HSE gives pyrochlore Lu2Ge2O7 (Fd-3m) a calculated widest gap near the Fermi level of 5.296 eV and a calculated gap between filled and empty levels of 5.296 eV.

DFT-LDA predicts that Sc substituting for Mg (site 3 of 3) in Mg5P8 (C2/m) (1 in 10) has a calculated widest gap near the Fermi level of 0.380 eV and a calculated gap between filled and empty levels of 0.000 eV.

HISS+SOC predicts that the point defect O_i× in ordered GeS0.25Te0.75 (Cm) (supercell size: 32 atoms) has a calculated widest gap near the Fermi level of 0.404 eV and a calculated gap between filled and empty levels of 0.404 eV.

AM05 predicts that the point defect Cs_Ba in BaHOI (Pnma) (dopant: Cs, 12.5%) has a calculated widest gap near the Fermi level of 4.118 eV and a calculated gap between filled and empty levels of 0.000 eV.

HSE predicts that the point defect Se_As (site 1 of 5) in Ga3Al4P2As5 (R3m) (substitution level 1/15) has a calculated widest gap near the Fermi level of 1.696 eV and a calculated gap between filled and empty levels of 0.000 eV.

PBEsol+SOC predicts that Fe substituting for Pt in Tl2PtCl6 (Fm-3m) (1 in 4) (remark: doubtful) has a calculated widest gap near the Fermi level of 0.454 eV.

GGA-PBEsol gives the point defect Si_Be in wurtzite BeO (substitution level 1/24) a calculated widest gap near the Fermi level of 3.347 eV and a calculated gap between filled and empty levels of 2.985 eV. In experiments on undoped BeO (bromellite, P63mc), the band gap is 10.2 eV.

HSE predicts that the point defect Ge_Cr in Tl2Cr2PbO8 (R-3m) (substitution level 1/4) has a calculated widest gap near the Fermi level of 2.255 eV and a calculated gap between filled and empty levels of 2.255 eV.